First-principles data

| Crystal | Symmetry | Case | Functional | Remark | Result |
|---|---|---|---|---|---|
| PdSi | Pnma | Pd_Si–V_Si defect complex | RPBE + transition-state theory with r²SCAN vibrations | the same calculation in r2SCAN missed its lab check on diffusion in compounds; a lower path may exist | log10 of the defect diffusion coefficient along the c axis in cm²/s at 300 °C -10.4 |
| t-phase (P42/nmc) ZrO$_{2}$ with Sn dopants on 3.12% of cation sites and non-charge-compensating vacancies on 1.56% of O sites | - | cell and ions relaxed to zero stress, single Zr$_{31}$SnO$_{63}$ SQS cell | LDA | not checked against measurements | one third of the trace of the optical dielectric tensor 5.69 |
| amorphous indium gallium zinc oxide with an atomic ratio of In:Ga:Zn = 1:3:2 | - | Ga atom (bonded to 4 O at 1.81 to 1.92 Å), pristine structure from quench run 7 | HSE06 on r²SCAN geometries | such values missed their lab check; a learned potential made the glass | ⁷¹Ga quadrupole coupling constant (C_Q) 20.2 MHz |
| wurtzite AlN | P6$_{3}$mc | O–Si defect pair (ON–SiAl), charge 0, atom: Si with 3 N at 1.83 to 1.86 Å, part of the defect | HSE06 ΔSCF on r²SCAN geometries | such values missed their lab check; the frozen core may make Si's shifts 10 to 20% too large | Si 2p binding energy minus that of silicon substituting for aluminum in charge state +1 -2.33 eV |
| amorphous-phase TiSi | - | quenched from the melt | PBEsol | a learned potential made the glass | minimum Si–Si pair distance r$_{min}$ 2.27 Å; closest Si···Ti contact 2.36 Å; minimum Ti–Ti pair distance r$_{min}$ 2.56 Å |
| wurtzite Al0.83Sc0.17N with La on 2.08% of the cation sites | - | stress-free, one quasi-random Al39Sc8LaN48 cell, single domain | r2SCAN | the same calculation in r2SCAN+rVV10 missed its lab check | piezoelectric strain coefficient d$_{33}$ 10.1 pm/V; piezoelectric strain coefficient d$_{31}$ -3.9 pm/V; piezoelectric strain coefficient d$_{15}$ -3.4 pm/V; film piezoelectric modulus d33,f under substrate clamping, along c 6.70 pm/V |
| Rh | Fm-3m | impurity-diffusion jump of one vanadium atom into a neighboring rhodium vacancy, hop length 2.69 Å, hop vector (0, 0.5, 0.5) in units of the lattice vectors a, b, c | RPBE | not checked against measurements; not relaxed in its magnetic state | energy barrier E$_{b}$ 1.48 eV |
| Al–Ca pair (neutral atoms, isolated) | - | in the lowest electronic state located | scalar-relativistic r²SCAN | - | ε$_{HOMO}$(R = 0.45 Å) -5.94 eV; ε$_{HOMO}$(R = 0.5 Å) -5.75 eV; ε$_{HOMO}$(R = 0.6 Å) -4.71 eV; ε$_{HOMO}$(R = 0.7 Å) -3.47 eV; ε$_{HOMO}$(R = 0.8 Å) -2.54 eV; ε$_{HOMO}$(R = 0.9 Å) -3.08 eV |
| gas-phase dissociative ionization e⁻ + Si(SiMe3)F2 → SiF2⁺ + SiMe3 + 2 e⁻ | - | - | CCSD(T)//ωB97X-D3(BJ) | not checked against measurements | E$_{th}$ (thermochemical, 0 K) 12.12 eV |
| protolysis reaction MoF$_{6}$(g) + CH$_{3}$CH(CH$_{3}$)OH(g) → Mo(CH$_{3}$CH(CH$_{3}$)O)F$_{5}$(g) + HF(g) | - | - | r²SCAN-D4//ωB97X-D3(BJ) | the same calculation in ωB97M-V missed its lab check on activation energies | activation enthalpy at 298 K relative to the separated reactants on the singlet surface 24.0 kJ/mol |
| Σ11 (332)[1-10] symmetric tilt grain boundary in CsCl-type NiAl | - | - | PBEsol + Landauer transport | the same calculation in r2SCAN missed its lab check on pure metals' clean boundaries | specific resistance 0.774 fΩ m²; ⟨R⟩, average electron reflection probability 45.4 %; Landauer conductance per unit area 0.5866 ×10¹⁵ S/m² |
| an interstitial O2 molecule in amorphous In-Zn oxide (In:Zn = 1:2) | - | at a site beside a void where it rests at charge 0 as a triplet O2 molecule, with O bonded to In at 2.52 Å, In at 2.55 Å, and O bonded to Zn at 2.49 Å, Fermi level at the conduction band minimum, against O2 gas | HSE06 (relaxed in HSE06) | a learned potential made the glass; not checked against measurements, and a related check on crystals missed; without dispersion; one site in one model; includes a lasting rearrangement of the glass | E^f (q = -2) 0.23 eV |
| gas-phase dissociative ionization e⁻ + GaCl3(PMe3) → GaCl2(PMe3)⁺ + Cl + 2 e⁻ | - | - | r²SCAN-D4//ωB97X-D3(BJ) | not checked against measurements | E$_{th}$ (thermochemical, 0 K) 10.46 eV |
| bare W(110) | - | MoO2Cl2 adsorbed on a full inhibitor layer of butylphosphonic acid (bound by BuPO3H2 → PC4H10O3* + ½ H2; 5.4 per nm²), less one molecule per cell,, 1.48 nm² cell | rev-vdW-DF2//r²SCAN+rVV10 | not checked against measurements; it binds more strongly between the inhibitors; the adsorbed precursor is ionized, so this holds only at about one per cell; the reference layer relaxed to a lower form | adsorption energy of the intact molecule, negative when bound -1.16 eV |
| amorphous Ta2O5 with 4.7 OH per nm² | - | reaction O-H* + Ru(tmm)(CO)3 → O-Ru(CO)3(tmm·H)* (Ru(tmm)(CO)3 = tricarbonyl(trimethylenemethane)ruthenium) at a full inhibitor layer of aniline (bound by aniline + OH* → C6H6N* + H2O; 3.9 per nm²), less one molecule per cell,, 1.27 nm² cell, gas at 10 Pa | transition-state theory on ωB97M-V//r²SCAN+rVV10 | not checked against measurements; one patch of a glass that a learned potential made; the product can fall back, so it assumes a further step that takes 1 s; the slab has a lower form; with estimated vibrations | log10 of the net rate per site in s⁻¹ at 150 °C, ignoring competing reactions -8.2; log10 of the net rate per site in s⁻¹ at 250 °C, ignoring competing reactions -7.5; log10 of the net rate per site in s⁻¹ at 350 °C, ignoring competing reactions -8.5 |
| 2-atom Pt cluster on the Pt(111) surface | - | most stable cluster geometry obtained, surface reaction not included | RPBE | the same calculation in r2SCAN+rVV10 missed its lab check | −E$_{form}$ per atom of the adsorbed cluster, relative to isolated adatoms (positive = stable) 0.12 eV; reaction energy for cluster(N) → cluster(N−1) + isolated adatom, all adsorbed 0.24 eV; formation energy per metal atom (reference: bulk metal) 0.84 eV; per-atom atomisation energy of the adsorbed cluster into gas-phase atoms, leaving the clean slab 3.99 eV |
| N on O's site in a stack of monoclinic HfO2(010) between W(110) electrodes | - | 1.5 Å from the electrode's outer plane at interface 1, at a site bonded to 1 Hf + 2 W, 9.4×10¹³ per cm² | LAK | one site in one model; the defect moves or rebonds away from this site; includes a wider rearrangement of the stack; only its sign was checked against measurements | electron Schottky barrier shift (positive if the effective work function rises) 0.08 eV |
| gaseous BCl3(PMe3)⁺ | - | doublet, in loosely held pieces, cation of: trichloro(trimethylphosphine)boron | ωB97X-D3(BJ) | - | shortest d(B–Cl) 1.713 Å; boron–phosphorus distance 4.283 Å |
| loss of one F atom from adsorbed NbF$_{2}$ to the surface, forming NbF* and F*, on Si-terminated NbSi$_{2}$(10-12) | - | - | harmonic transition-state theory on RPBE//rev-vdW-DF2 | the saddle has no imaginary mode on a rigid slab | 300 °C reverse rate constant per site at unit coverages, log10(k/s⁻¹) 6.0 |
| Zr3Al | Pm-3m | - | r²SCAN + Boltzmann transport with electron-phonon scattering | this method missed its lab check on Hall coefficients for a constant mean free path; the functionals disagree on the Hall coefficient's sign | low-field Hall coefficient R$_{0}$ at T = 295 K 1.27 ×10⁻¹⁰ m³/C; phonon-limited μ$_{H}$(295 K) 3.5 cm²/(V s) |
| gas-phase Pb(OH)⁺ production via e⁻ + Pb(OH)$_{2}$ → Pb(OH)⁺ + OH + 2e⁻ | - | - | PBE0-D3(BJ)//ωB97X-D3(BJ) | not checked against measurements | E$_{th}$ (thermochemical, 0 K) 10.31 eV |
| Ti2InC | P63/mmc | r2SCAN structure | HSE06 + Boltzmann transport with a constant mean free path | the same calculation in r2SCAN missed its lab check; the mean Hall coefficient's sign depends on the scattering that is assumed; so anisotropic that a polycrystal's value can lie far from the mean | low-field ordinary Hall constant at 295 K for a field applied along the a direction (positive if hole-like) -2.32 ×10⁻¹⁰ m³/C; 295 K low-field ordinary Hall coefficient (B along c, electrons negative, holes positive) 3.25 ×10⁻¹⁰ m³/C; ordinary Hall coefficient R$_{0}$ in the weak-field limit at 295 K, averaged over directions (negative for electron-like carriers) -0.465 ×10⁻¹⁰ m³/C |
| PtAl$_{2}$ | Fm-3m | one O atom captured by the Pt monovacancy, O at a site neighboring 3 Al | r²SCAN+rVV10 on rescaled r²SCAN geometries | not checked against measurements; a lower, broken-up form of the interstitial isn't counted | vacancy trapping energy of interstitial oxygen neglecting zero-point energy (positive when trapping is favorable) 2.44 eV; energy released when the vacancy captures an interstitial O atom (positive if exothermic, with r²SCAN zero-point correction) 2.45 eV |
| Si-terminated NiSi$_{2}$(111) with additional Si adatoms on top | - | lateral cell area: 1.15 nm² | RPBE//rev-vdW-DF2 | not checked against measurements; lies above a mixture of thinner and denser layers in rev-vdW-DF2 | E$_{form}$ per adsorbate (mean, 5.2 nm⁻², reference states SiH$_{4}$(g), H$_{2}$(g)) 0.17 eV; E$_{form}$ per adsorbate (mean, 10.4 nm⁻², reference states SiH$_{4}$(g), H$_{2}$(g)) 0.16 eV; E$_{form}$ per adsorbate (mean, 13.0 nm⁻², reference states SiH$_{4}$(g), H$_{2}$(g)) 0.17 eV |